DFT results

When the point defect Cu_{i}⁰ in Sn1 Te2 (space group I4_1/amd) (Sn-rich limit, 24-atom supercell) is calculated with rev-vdW-DF2 (remark: doubtful: it includes the strain energy of another functional's geometry), the formation energy is -0.4 eV.

We ran PBE on the point defect V_{Mo}⁰ (site 2 of 2) in ordered W0.4Mo0.6 (space group C2/m) (W-rich limit, 25-atom supercell) (remark: doubtful: it includes the strain energy of another functional's geometry) and found that its formation energy is 2.8 eV.

When the point defect O_{i}⁰ in Al2 Li3 Pd3 (space group Pmm2) (pure-element reservoirs, 32-atom supercell) is calculated with r2SCAN (remark: doubtful: it includes the strain energy of another functional's geometry), the formation energy is -5.0 eV.

We ran PET-MAD-S 1.6 (machine-learned potential) on the point defect V_{Zn}⁰ in chalcopyrite ZnGeAs2 (space group I-42d) (pure-element reservoirs, 32-atom supercell) and found that its formation energy is 2.1 eV.

We ran PBEsol on a neutral H interstitial in CrF3 (space group R-3c) (32-atom cell, Cr-rich) and found that its formation energy is 1.1 eV.

When the point defect V_{Ge}⁰ (site 5 of 5) in ordered Si0.5Ge2.5N4 (space group Cc) (pure-element reservoirs, 28-atom supercell) is calculated with r2SCAN (remark: doubtful: it includes the strain energy of another functional's geometry), the formation energy is 9.0 eV.

When the point defect V_{Al}⁰ in β-AlH3 (Al-rich limit, 64-atom supercell) is calculated with PBE, the formation energy is 7.4 eV.

When a neutral Ge vacancy (site 3 of 4) in SiGe (space group Cm) (under -2% of biaxial strain in the (11-20) plane ({110} on the underlying cubic axes), 32-atom cell, Ge-rich) is calculated with SevenNet-0+D3(BJ) (machine-learned potential), the formation energy is 1.1 eV.

When the point defect In_{Al}⁰ in Al1 Ga2 In1 P4 (space group Amm2) (pure-element reservoirs, 32-atom supercell) is calculated with PBEsol, the formation energy is 0.7 eV.

We ran LDA on the point defect Ge_{Se}⁰ (next to 3 Sb) in Ge1 Sb2 Se2 Te2 (space group R3m) (pure-element reservoirs, 28-atom supercell) (remark: doubtful: it includes the strain energy of another functional's geometry) and found that its formation energy is 0.9 eV.

We ran PBE on the point defect V_{Hf}⁰ (site 2 of 2) in C5 Hf4 W1 (space group R-3m) (pure-element reservoirs, 30-atom supercell) (remark: doubtful: it includes the strain energy of another functional's geometry) and found that its formation energy is 9.1 eV.

We ran SevenNet-l3i5 (machine-learned potential) on the point defect V_{Ga}⁰ (next to 1 Al, 2 S and 1 Se) in a sheet of Al1 Ga5 S3 Se3 (pure-element reservoirs, 36-atom supercell) and found that its formation energy is 1.8 eV.

When a neutral Ga-on-Al antisite in GaAlN2 (space group R3m) (28-atom cell, from the pure elements) is calculated with LAK (remark: doubtful: it includes the strain energy of another functional's geometry), the formation energy is 1.8 eV.

We ran PET-MAD-S 1.6+D3(BJ) (machine-learned potential) on the point defect V_{Se}⁰ (site 1 of 3) in ordered GaSe0.75S0.25 (space group P3m1) (pure-element reservoirs, 32-atom supercell) and found that its formation energy is 3.3 eV.

We ran PBE+D3(BJ) on the point defect V_{Ga}⁰ (site 2 of 4) in Ga4 S1 Se2 Te1 (space group P3m1) (pure-element reservoirs, 32-atom supercell) and found that its formation energy is 1.2 eV.

When the point defect N_{i}⁰ in trigonal SrGe2 (Sr-rich limit, 27-atom supercell) is calculated with PET-OMat-S (machine-learned potential), the formation energy is 0.4 eV.